F substituting for one Si atom at a depth of 5.1 Å in Si-terminated PtSi(011) (b < a < c setting) was studied in rev-vdW-DF2, where its perpendicular height of fluorine measured from the outermost atoms of the clean surface equals -5.13 Å, its off-site relaxation distance of fluorine equals 0.58 Å, its nearest F–Pt separation equals 2.36 Å, its Bader net atomic charge Q(F) equals -0.69 e and its largest shift in a host atom's position equals 0.40 Å. Within rev-vdW-DF2, F in place of one Al atom 2.2 Å below the Al/Ir-terminated IrAl(110) surface (remark: metastable, as the impurity lies over 1 eV lower away from the site) is found to have a perpendicular height of fluorine measured from the outermost atoms of the clean surface of -1.79 Å, an off-site relaxation distance of fluorine of 0.45 Å, a nearest F–Ir separation of 2.13 Å, a Bader net atomic charge Q(F) of -0.63 e and a largest shift in a host atom's position of 0.17 Å. Within rev-vdW-DF2, the transition state for diffusion of F into the Si-terminated C54-TiSi2(111) surface (axes a < b < c, 1.5 F atoms/nm², between its most stable site on the surface and that up to 2.15 Å deep) (remark: the clean surface is partly reconstructed) is found to have a perpendicular height of fluorine measured from the outermost atoms of the clean surface of -1.66 Å, a nearest F–Ti separation of 1.97 Å, a nearest F–Si separation of 2.01 Å and a Bader net atomic charge Q(F) of -0.90 e. F-substituted θ-CuAl2(001) (Al-terminated, one Al → F, site depth 4.7 Å) (optimized geometry has F off its nominal site) was studied in rev-vdW-DF2, where its perpendicular height of fluorine measured from the outermost atoms of the clean surface equals -6.27 Å, its off-site relaxation distance of fluorine equals 1.96 Å, its nearest F–Al separation equals 1.86 Å, its Bader net atomic charge Q(F) equals -1.02 e and its largest shift in a host atom's position equals 0.37 Å. Within rev-vdW-DF2, the F adatom on Rh(111) (F adlayer at 10.6 at./nm² (6 at./cell), energetically preferred site of the most weakly held atom, rest of the layer still on the surface) is found to have a perpendicular height of fluorine measured from the outermost atoms of the clean surface of 1.92 Å, a nearest F–Rh separation of 1.91 Å, a distance between F and its nearest F neighbour in the adsorbed layer of 2.95 Å and a Bader net atomic charge Q(F) of -0.48 e.